Zr2Mn3Fe (Ama2, no. 40) was studied in r²SCAN (remark: metallic, and in good metals electrons carry most of the heat), where its K/G equals 1.28, its longitudinal speed of sound equals 5.01 km/s, its transverse speed of sound equals 3.10 km/s, its mean sound speed equals 3.42 km/s, its θ_Debye equals 404 K and its theoretical minimum κL equals 0.98 W/m-K.
Within r2SCAN+rVV10, C15H8N2OS (P2_1, no. 4) is found to have an average electron effective mass of 10.00 m_e.
Within r²SCAN, ErAu2 (I4/mmm) is found to have an E_form of -0.97 eV atom⁻¹.
Within r²SCAN, Mg6AgAl2 (P-62m, no. 189) is found to have a L* value of 93, an a* of 0.00, a b* (CIELAB color) of -1 and a metric chroma C*ab of 1.